Computed values

The etch step (*Si)2(*SiF)SiF + HF(g) → (*Si)2SiF2 + *SiHF (HF breaking the Si-Si dimer bond; biaxially strained by +2%) on F/Si(100)-(2×1) with F-Si-Si-F dimers (computational cell spanning 1.23 nm² in the surface plane) was studied in rev-vdW-DF2//r2SCAN+rVV10 (remark: not checked against measurements), where its adsorption energy before reaction (negative if bound) equals -0.26 eV and its reaction energy (from the separated reactants to the product) equals -1.55 eV. Within HSE06-D3(BJ)//r2SCAN+rVV10, the etch step HBr(g) → Br (on 1 Hf) + H (on 1 O) (HBr splitting its H-Br bond, starting over Hf and O) on amorphous HfO2 surface with an F coverage of 6.7 nm⁻² (simulation cell with a 1.19 nm² cross-section parallel to the surface) (remark: not checked against measurements; one patch of a glass that a learned potential made; the surface is metastable, as it has a lower form) is found to have an adsorption energy before reaction (negative if bound) of -0.62 eV and a reaction energy (from the separated reactants to the product) of -1.25 eV. The reaction O-Zr(C5H5)(NMe2)2* + H2O → O-Zr(C5H5)(NMe2)(OH)* + HNMe2 (co-reactant's ligand exchange; following O-H* + ZrCp(NMe2)3 → O-Zr(C5H5)(NMe2)2* + HNMe2; the grafted Zr is bonded to one O of the surface) on α-cristobalite SiO2(101) surface with a single-silanol density of 4.9 nm⁻² (cell cross-section 1.63 nm² parallel to the surface) was studied in rev-vdW-DF2//r2SCAN+rVV10 (remark: not checked against measurements), where its adsorption energy before reaction (negative if bound) equals -0.66 eV, its reaction energy (from the separated reactants to the separated products) equals -0.58 eV, its reaction energy (from the separated reactants to the adsorbed products, before desorption) equals -0.85 eV and its desorption energy of the gaseous product equals 0.27 eV. Within RPBE//r2SCAN+rVV10, the reaction N2H4 → NH2* + NH2* (dissociative adsorption) on Ru(0001) surface, no adsorbates or surface termination groups (cell cross-section 1.01 nm² parallel to the surface) (remark: not checked against measurements) is found to have an adsorption energy before reaction (negative if bound) of -0.76 eV and a reaction energy (from the separated reactants to the product) of -2.30 eV. The reaction O-H* + HfCl4 → O-HfCl3* + HCl (first ligand exchange) on GaN(0001), with OH on three in four of the top Ga atoms and H2O on the rest (cell cross-section 1.05 nm² parallel to the surface) was studied in ωB97M-V//r2SCAN+rVV10 (remark: not checked against measurements; other bonds change too; the polar slab has an unscreened field), where its adsorption energy before reaction (negative if bound) equals -2.40 eV, its reaction energy (from the separated reactants to the separated products) equals -1.61 eV, its reaction energy (from the separated reactants to the adsorbed products, before desorption) equals -1.91 eV and its desorption energy of the gaseous product equals 0.30 eV. Within r2SCAN+rVV10, the ligand transfer F* + GeCl4 → Cl* + GeFCl3, which hands Cl to a top Ga atom (originally bonded to 3 F and 2 O) on fluorine-passivated β-Ga2O3(010) with 11.6 fluorine atoms per nm² (simulation cell with a 1.37 nm² cross-section parallel to the surface) (remark: not checked against measurements; the surface is metastable, as it has a lower form) is found to have an adsorption energy before reaction (negative if bound) of -0.89 eV and a reaction energy (from the separated reactants to the adsorbed products, before desorption) of -0.60 eV. Within r2SCAN+rVV10, the ligand transfer F* + GaCl3 → Cl* + GaFCl2, which hands Cl to a top Zn atom (originally bonded to 4 F and 1 O) on fluorinated w-ZnO(10-10) (11.9 F/nm²) (simulation cell with a 1.34 nm² cross-section parallel to the surface) (remark: not checked against measurements; the surface is metastable, as it has a lower form) is found to have an adsorption energy before reaction (negative if bound) of -1.40 eV and a reaction energy (from the separated reactants to the separated products, in the surface's lowest form found) of -0.23 eV. The reaction SiH4(g) → SiH3* + H* (dissociative adsorption; SiH3 goes to the P atom and H to the Ge atom) at the two atoms of one dimer (bare Ge and bare P) on clean Ge(001)-2×1 (2.56 nm² cell) was studied in HSE06-D3(BJ)//r2SCAN+rVV10 (remark: not checked against measurements; its electronic state is in doubt), where its adsorption energy before reaction (negative if bound) equals -0.55 eV and its reaction energy (from the separated reactants to the product) equals -1.48 eV. Within r2SCAN+rVV10, the reaction H(g) + H* → H2(g) (abstraction by a radical) at a surface C atom on H-covered diamond(111) (cell cross-section 0.88 nm² parallel to the surface) (remark: not checked against measurements) is found to have an adsorption energy before reaction (negative if bound) of -0.12 eV, a reaction energy (from the separated reactants to the separated products) of -0.27 eV, a reaction energy (from the separated reactants to the adsorbed products, before desorption) of -0.34 eV and a desorption energy of the gaseous product of 0.07 eV. The reaction SiCl2(g) + Cl* → SiCl3* (insertion in a surface bond) at a surface Ge atom on chlorine-terminated Ge(001)-2×1 surface (cell cross-section 2.56 nm² parallel to the surface) was studied in rev-vdW-DF2//r2SCAN+rVV10 (remark: not checked against measurements), where its adsorption energy before reaction (negative if bound) equals -0.25 eV and its reaction energy (from the separated reactants to the product) equals -1.81 eV. The reaction WF6 → WF5* + F* (dissociative adsorption) on bare W(110) (1.13 nm² cell) was studied in rev-vdW-DF2//r2SCAN+rVV10 (remark: not checked against measurements), where its adsorption energy before reaction (negative if bound) equals -1.66 eV, its reaction energy (from the separated reactants to the product) equals -3.03 eV and its reaction energy (from the separated reactants to the product, at the best site found) equals -3.10 eV. Within HSE06-D3(BJ)//r2SCAN+rVV10, the ligand transfer O* + SOCl2 → O-SOCl* + Cl*, which hands Cl to a top Ti atom (originally bonded to 5 O) on pristine rutile TiO2(110) (simulation cell with a 1.15 nm² cross-section parallel to the surface) (remark: not checked against measurements; sensitive to the slab's thickness) is found to have an adsorption energy before reaction (negative if bound) of -1.10 eV and a reaction energy (from the separated reactants to the product) of -2.29 eV.